Q: What does ωB97M-V/SMD//B3LYP-D4 give for the aqueous cleavage of the Al-F bond of AlF2(H2O)3-F by F⁻ (1 M etchant, 3 more waters treated explicitly, bond from the metal to the incoming group forms first) (remark: this method missed its lab check; the change with temperature is unreliable; ωB97M-V's barriers on metals are below measured ones)?
A: The Gibbs energy barrier at 80 °C (largest rise from the reactants or any minimum reached first) is 46.5 kJ/mol and the log10 of the Eyring rate per bond in s⁻¹ (80 °C, 1 mol/L of etchant) is 6.0.

Q: What does ωB97M-V/SMD//B3LYP-D4 give for aqueous Si–N bond cleavage in Si(NH2)3-NHSiF3 (Si3N4 cluster model) by H2O with the assistance of H3PO4 (associative attack at 1 molar etchant, with 3 more water molecules included explicitly) (remark: this method missed its lab check; the change with temperature is unreliable; probably overstates the barrier, as another protonated group would leave first; ωB97M-V's Si-N barriers are far below those from measured etch rates)?
A: The Gibbs energy barrier at 80 °C (largest rise from the reactants or any minimum reached first, even off the path) is 117.8 kJ/mol, the log10 of the Eyring rate per bond in s⁻¹ (80 °C, 1 mol/L of etchant) is -4.6, the Gibbs energy barrier at 160 °C (largest rise from the reactants or any minimum reached first, even off the path) is 118.2 kJ/mol and the log10 of the Eyring rate per bond in s⁻¹ (160 °C, 1 mol/L of etchant) is -1.3.

Q: What does ωB97M-V/SMD//B3LYP-D4 give for Ge–O bond cleavage in GeCl2(OH)-OGeH3 (a cluster model of GeO2) by HF2⁻ in aqueous solution (associative attack at 1 molar etchant, with 3 more water molecules included explicitly) (remark: this method missed its lab check; the change with temperature is unreliable)?
A: The Gibbs energy barrier at 80 °C (largest rise from the reactants or any minimum reached first) is 43.9 kJ/mol and the log10 of the Eyring rate per bond in s⁻¹ (80 °C, 1 mol/L of etchant) is 6.4.

Q: What does ωB97M-V/SMD//B3LYP-D4 give for HF-assisted hydrolysis of the Si-Br bond of SiH2(SiH3)-Br (cluster model of halogen-etched Si) in water (associative attack at 1 molar etchant, with 3 more water molecules included explicitly) (remark: this method missed its lab check; the change with temperature is unreliable; rough, as its top isn't a saddle)?
A: The Gibbs energy barrier at 80 °C (largest rise from the reactants or any minimum reached first, even off the path) is 45.7 kJ/mol and the log10 of the Eyring rate per bond in s⁻¹ (80 °C, 1 mol/L of etchant) is 6.1.

Q: What does ωB97M-V/SMD//B3LYP-D4 give for the aqueous cleavage of the Si-Si bond of SiH3-SiH3 (a cluster model of silicon) by F⁻ (associative attack at 1 molar etchant, with 3 more water molecules included explicitly) (remark: this method missed its lab check; the change with temperature is unreliable)?
A: The Gibbs energy barrier at 80 °C (largest rise from the reactants or any minimum reached first) is 95.7 kJ/mol and the log10 of the Eyring rate per bond in s⁻¹ (80 °C, 1 mol/L of etchant) is -1.3.

Q: What does ωB97M-V/SMD//B3LYP-D4 give for Ga–O bond cleavage in Ga(OH)F(H2O)-OGa(OH)2(H2O) (a cluster model of Ga2O3) by H2O2 in aqueous solution with the reagent's O–O bond left intact (1 M etchant, 3 more waters treated explicitly, bond from the metal to the incoming group forms first) (remark: this method missed its lab check; the change with temperature is unreliable; the metal has fewer neighbors than in many solids, so may react far more easily than its film; the metal may hold too few waters; ωB97M-V's barriers on metals are below measured ones; forms with a further bridge, which can be much lower, were left out)?
A: The Gibbs energy barrier at 80 °C (largest rise from the reactants or any minimum reached first) is 55.0 kJ/mol and the log10 of the Eyring rate per bond in s⁻¹ (80 °C, 1 mol/L of etchant) is 4.7.

Q: What does ωB97M-V/SMD//B3LYP-D4 give for Si-Ge bond oxidation in an aqueous medium with H2O2 as the oxidizing agent (SiGe represented by a Si(GeH3)3-GeH3 cluster) (stepwise oxidative pathway, 1 M etchant, 3 added explicit waters) (remark: this method missed its lab check; the change with temperature is unreliable; ωB97M-V's barriers for Ge and SiGe are far above those from measured etch rates)?
A: The Gibbs energy barrier at 80 °C (largest rise from the reactants or any minimum reached first) is 145.7 kJ/mol and the log10 of the Eyring rate per bond in s⁻¹ (80 °C, 1 mol/L of etchant) is -8.7.

Q: What does ωB97M-V/SMD//B3LYP-D4 give for OH⁻-induced Si–C bond scission in SiF3–CH3 (low-k OSG cluster model) in aqueous solution (associative attack at 1 molar etchant, with 6 more water molecules included explicitly) (remark: this method missed its lab check; the change with temperature is unreliable)?
A: The Gibbs energy barrier at 80 °C (largest rise from the reactants or any minimum reached first) is 139.7 kJ/mol and the log10 of the Eyring rate per bond in s⁻¹ (80 °C, 1 mol/L of etchant) is -7.8.

Q: What does ωB97M-V/SMD//B3LYP-D4 give for Si–Si bond cleavage in the SiGe cluster model SiH(GeH3)2-SiH3 by OH⁻ in aqueous solution (associative attack at 1 molar etchant, with 3 more water molecules included explicitly) (remark: this method missed its lab check; the change with temperature is unreliable)?
A: The Gibbs energy barrier at 80 °C (largest rise from the reactants or any minimum reached first) is 72.1 kJ/mol and the log10 of the Eyring rate per bond in s⁻¹ (80 °C, 1 mol/L of etchant) is 2.2.

Q: What does ωB97M-V/SMD//B3LYP-D4 give for acid-promoted hydrolysis of the Ge–N linkage in Ge(OH)3-NHGe(OH)3, a molecular model of surface-oxidised germanium nitride, by H3O⁺ in the aqueous phase (associative attack at 1 molar etchant, with 3 more water molecules included explicitly) (remark: this method missed its lab check; the change with temperature is unreliable; a lower path may exist)?
A: The Gibbs energy barrier at 80 °C (largest rise from the reactants or any minimum reached first) is 52.3 kJ/mol, the log10 of the Eyring rate per bond in s⁻¹ (80 °C, 1 mol/L of etchant) is 5.1, the Gibbs energy barrier at 160 °C (largest rise from the reactants or any minimum reached first) is 71.6 kJ/mol and the log10 of the Eyring rate per bond in s⁻¹ (160 °C, 1 mol/L of etchant) is 4.3.

Q: What does ωB97M-V/SMD//B3LYP-D4 give for aqueous Ta-O scission with F⁻ as the etching species (TaO(OH)2-OTaO(OH)2 cluster for Ta2O5) (1 M etchant, 3 more waters treated explicitly, bond from the metal to the incoming group forms first) (remark: this method missed its lab check; the change with temperature is unreliable; the metal has fewer neighbors than in many solids, so may react far more easily than its film; the metal may hold too few waters; ωB97M-V's barriers on metals are below measured ones; forms with a further bridge, which can be much lower, were left out)?
A: The Gibbs energy barrier at 80 °C (largest rise from the reactants or any minimum reached first) is 56.1 kJ/mol and the log10 of the Eyring rate per bond in s⁻¹ (80 °C, 1 mol/L of etchant) is 4.6.

Task: estimate the ωB97M-V/SMD//B3LYP-D4 result for aqueous Si–N bond cleavage in Si(NHSiH3)2(OH)-NHSiH3 (Si3N4 cluster model) by H2O with the assistance of HF (associative attack at 1 molar etchant, with 3 more water molecules included explicitly) (remark: this method missed its lab check; the change with temperature is unreliable; ωB97M-V's Si-N barriers are far below those from measured etch rates).
Answer: Gibbs energy barrier at 80 °C (largest rise from the reactants or any minimum reached first) 73.0 kJ/mol and log10 of the Eyring rate per bond in s⁻¹ (80 °C, 1 mol/L of etchant) 2.1